Task: estimate the DFT (r2SCAN) result for Cr_Si at the Si core of the basal-plane 90° Shockley partial dislocation in SiC in P6_3mc (4H polytype, Burgers vector 1/3⟨1-100⟩, line along ⟨11-20⟩, glide plane (0001), core structure: glide set, with the double-period reconstruction, one defect per 12.3 Å of line) (remark: this method missed its lab check in Si).
Answer: binding energy to the dislocation in charge state 0 (positive = attractive) 0.62 eV, binding energy to the dislocation in charge state +1 (positive = attractive) 1.62 eV and binding energy to the dislocation in charge state -1 (positive = attractive) 1.25 eV

Q: What does HSE06 on r2SCAN geometries give for Se dopant at an Si lattice site, 1/2⟨110⟩{001} Lomer edge dislocation, in Si in Fd-3m (Burgers vector 1/2⟨110⟩, line along ⟨110⟩, glide plane (001), core structure: 5/7 ring, one defect per 15.4 Å of line) (remark: the same calculation in r2SCAN missed its lab check; may be much too strong, as the cell's other dislocations add to the shear; the crystal between the cell's cores is strongly sheared)?
A: The defect–dislocation binding energy at EF = EV + 0.23 eV, positive for attraction is 0.64 eV and the defect–dislocation binding energy at EF = EV + 0.93 eV, positive for attraction is 1.17 eV.